Computed values

DD-PBE0 on HSE06 geometries run on 4H-silicon carbide, Si_{C}-B_{C} associate, 4H polytype, charge 0, spin 1/2, on the quasi-cubic site of C and the quasi-cubic site of C, about C1 symmetry, nucleus: Si with 3 C at 1.87 to 1.88 Å and 1 Si at 2.20 Å, 4.91 Å from the atom with the most spin (remark: the isotropic part lacks core polarization) finished: isotropic hyperfine constant a(²⁹Si) = -31.9 MHz, axial spin-dipolar term b of the ²⁹Si A-tensor (A∥ = a_iso + 2b) = -9.21 MHz